Simulation summary

Al<sub>6</sub>Se<sub>7</sub> [#11] by PET-OMAD-S (machine-learned potential) => lowest optical phonon frequency at Γ (imaginary shown as negative) 37.80 cm-1
ordered InAs<sub>0.5</sub>Sb<sub>0.5</sub> [#115] by PBE+D4 => lowest optical phonon frequency at Γ (imaginary shown as negative) 38.44 cm-1
ordered Hf<sub>0.75</sub>Zr<sub>0.25</sub>S<sub>1.75</sub>Se<sub>0.25</sub> [#8] by PET-OMat-S+D3(BJ) (machine-learned potential) => lowest optical phonon frequency at Γ (imaginary shown as negative) 27.08 cm-1
NaGaH4 [P42/nmc] by MACE-MPA-0 (machine-learned potential) => lowest optical phonon frequency at Γ (imaginary shown as negative) -350.5 cm-1
Sb2SeTe2, sheet by SevenNet-l3i5 (machine-learned potential) => lowest optical phonon frequency at Γ (imaginary shown as negative) 31.24 cm-1
delta-CuTi, uniaxial strain ∥ [100]: +3.6% by vdW-DF-cx => lowest optical phonon frequency at Γ (imaginary shown as negative) 198.9 cm-1
ordered Sc<sub>0.5</sub>In<sub>0.5</sub>N [#156], in the ScGaN<sub>2</sub> lattice by PBE => lowest optical phonon frequency at Γ (imaginary shown as negative) 104.2 cm-1, average ε<sub>∞</sub> 6.469
La2SSe2 [P-6m2], -1.5% biaxial strain in the (10-10) plane, other dimensions held by PBE => lowest optical phonon frequency at Γ (imaginary shown as negative) -65.38 cm-1, average ε<sub>∞</sub> 6.018, zero-frequency electronic refractive index (directional average) 2.453